With scalar-relativistic PBE0, we obtain for a free pair of neutral neon and tellurium atoms (state: lowest found, energy reference: free atoms) (remark: not checked against measurements) a potential energy of interaction with the atoms 1.8 Å apart of 3.542 eV, a potential energy of interaction with the atoms 2 Å apart of 2.206 eV, a potential energy of interaction with the atoms 2.2 Å apart of 1.226 eV, a potential energy of interaction with the atoms 2.4 Å apart of 0.634 eV, a potential energy of interaction with the atoms 2.6 Å apart of 0.320 eV and a potential energy of interaction with the atoms 2.8 Å apart of 0.157 eV.
With binary-encounter-Bethe (BEB) theory on Hartree-Fock orbitals with an ωB97M-V threshold, we obtain for gaseous P(OEt)3 (name: triethoxyphosphine) (remark: not checked against measurements) a rate coefficient for ionization by electron impact (Maxwell–Boltzmann distribution, k_BT_e = 2 eV) of 3.6e-16 m³/s, a rate coefficient for ionization by electron impact (Maxwell–Boltzmann distribution, k_BT_e = 3 eV) of 3.1e-15 m³/s, a rate coefficient for ionization by electron impact (Maxwell–Boltzmann distribution, k_BT_e = 5 eV) of 2.3e-14 m³/s and a rate coefficient for ionization by electron impact (Maxwell–Boltzmann distribution, k_BT_e = 10 eV) of 1.3e-13 m³/s.
Calculations on interstitial hydrogen near the interface between amorphous HfO$_2$ and the underlying amorphous InGa$_3$Zn$_2$O$_8$ (d = 6.3 Å from interface 1 into a-InGa$_3$Zn$_2$O$_8$, bonding: 1 O (q = +1), 1 Ga + 1 Zn (q = -1)) with DFT-HSE06 (remark: one site in one model; one charge is only metastable; the glass itself may hold the carrier; includes a wider rearrangement of the stack; not converged with the cell's size; this method missed its lab check; includes rebonding) yield a ΔQ (+1/-1) of 24.4 amu^½ Å.
With ωB97M-V//ωB97X-D3(BJ), we obtain for the gas-phase dissociation GeClI⁻ → GeCl + I⁻ (remark: not checked against measurements) a D(0 K) of 1.41 eV.
With LAK on r2SCAN geometries, we obtain for Fd-3m Ge with [As_Ge] = 1.4×10²¹ cm⁻³ (3.12% of lattice sites) (periodic neutral impurities, r2SCAN lattice of the undoped host, spin-orbit coupling neglected, conduction band minimum taken at the L point) (remark: the same calculation in HSE06 missed its lab check) a calculated ΔE$_g$ on doping (host-like band edges) of -0.036 eV.
Calculations on a Ga atom (bonded to 4 O at 1.85 to 1.90 Å) (the higher in coupling of 2 such) in amorphous InGaZnO_x (In/Ga/Zn molar ratio 2/2/1) (quenched, defect-free, sample ID 7) with DFT-r2SCAN (remark: such values missed their lab check; a learned potential made the glass) yield a C_Q (e²qQ/h) of ⁷¹Ga of 13.6 MHz and a quadrupole asymmetry parameter η of 0.32.
With r2SCAN+rVV10, we obtain for AlN (wurtzite), Ca content 8.33% and Si content 8.33% of cation sites ((0001) growth plane, +1% biaxial strain, disorder represented by a single quasi-random Al$_{40}$Ca$_4$Si$_4$N$_{48}$ supercell) an average QTAIM atomic charge of Al of 2.49 e, an average QTAIM atomic charge of Ca of 1.43 e, an average QTAIM atomic charge of Si of 3.12 e and an average QTAIM atomic charge of N of -2.46 e.
With RPBE ΔSCF on r2SCAN+rVV10 geometries, we obtain for a Si atom (bonded to 2 H and 2 N, and to Co of the surface) of intact adsorbed SiH2(NMe2)2 on clean CoSi$_2$(111) surface with Si–Co–Si trilayer termination (at a coverage of 0.91/nm²) (remark: not checked against measurements; partly dissociated, with a bond stretched by over 18%) a core-level Si 2p3/2 binding-energy shift (relative to Si bonded to 2 H and 2 N in gaseous SiH2(NMe2)2, after adding the adsorbate-free surface's work function) of -1.24 eV.
Calculations on an O atom (bonded to 2 Ga and 2 Zn; 3.93 Å from the defect) at an O vacancy (charge +2; the missing O was bonded to 2 In, 1 Ga and 1 Zn; nearest metals In at 2.3 Å, Zn at 2.5 Å, In at 3.0 Å, Ga at 3.3 Å and Ga at 3.4 Å) in a-InGaZnO$_4$ cooled at a rate of 270 × 10¹² K/s with DFT-r2SCAN (remark: such values missed their lab check; a learned potential made the glass; includes a lasting rearrangement of the glass) yield a ¹⁷O quadrupolar coupling constant C_Q of 3.31 MHz and a quadrupole asymmetry parameter η of 0.28.
With r2SCAN+rVV10, we obtain for a single Co adatom on Si(100)-(2×1), with one Cl on each dimer atom (remark: it lies within the top layers, so is no ordinary adatom; functionals disagree on its spin) a nearest Si neighbor distance at the minimum-energy binding site of 2.23 Å, a vertical adatom height in the most favourable adsorption site, referenced to the clean surface's outermost atom of -2.15 Å, a Bader charge at the most stable site of -0.31 e and a Hirshfeld spin moment (absolute value) of the adsorbed atom at its global-minimum adsorption site of 0.94 μ_B.
With RPBE//rev-vdW-DF2, we obtain for F$_3$OW (space group P2$_1$2$_1$2$_1$) (remark: open d shells are described poorly without a U; only collinear orders in a small cell were searched) a net magnetic moment per f.u. of 1 μ_B and a maximum on-site magnetic moment of 0.83 μ_B.
With dielectric-dependent range-separated hybrid r2SCAN, we obtain for the Ni adatom defect in free-standing monolayer WS$_2$ (2H phase) (remark: such values missed their lab check) a (0/+) CTL above the VBM of 0.63 eV, a (0/+) CTL below the CBM of 2.29 eV and a vacuum-referenced (+1/0) charge transition level of -5.80 eV.
Calculations on a nitrogen–aluminum divacancy in wurtzite AlN (charge +3, spin 3/2, about Cs symmetry, nucleus: N with 3 Al at 1.88 to 1.90 Å, with the most spin, mean of 3 alike) with r2SCAN on HSE06 geometries (remark: a state with opposed spins is lower; the ground state is unsure) yield a C$_Q$(¹⁴N) of 5.66 MHz and an atomic spin population (Voronoi partitioning) of 0.834 electrons.
With PBEsol (partly with r2SCAN force constants) + T-matrix, we obtain for substitutional As on the O site in rock salt MgO (zero net charge, N↑ − N↓ = 1) (remark: not checked against measurements; leaves out scattering by the defect's spin or reorientation; sensitive to a small gap between the defect's levels) a resonance frequency for phonon scattering of 4.3 THz.
Calculations on vacancy-assisted diffusion of substitutional Mn on Rh sites in fcc Rh (path: the lowest for long-range travel) with DFT-PBEsol (remark: a rival form or path lies close; this method missed its lab check) yield an activation energy for migration under hydrostatic strain, volume change -1.5% of 1.842 eV, an activation energy for migration under hydrostatic strain, volume change +1.5% of 1.738 eV, a diffusion barrier with +2% equibiaxial strain applied in the (111) plane (most favourable orientation) of 1.632 eV, an activation energy for migration in the most favorable orientation, uniaxially stressed along [100] to -1% strain of 1.756 eV and an activation energy for migration in the most favorable orientation, uniaxially stressed along [100] to +1% strain of 1.682 eV.
Calculations on an O atom (bonded to 4 Zn; 2.97 Å from the defect) at an O vacancy (charge +2; the missing O was bonded to 3 In and 2 Zn; nearest metals In at 2.5 Å, In at 2.5 Å, Zn at 2.5 Å, In at 2.6 Å and Zn at 2.7 Å) in amorphous In-Zn mixed oxide with a molar In-to-Zn ratio of 1:5 with DFT-r2SCAN (remark: such values missed their lab check; a learned potential made the glass) yield a ¹⁷O quadrupolar coupling constant C_Q of 4.32 MHz and a quadrupole asymmetry parameter η of 0.08.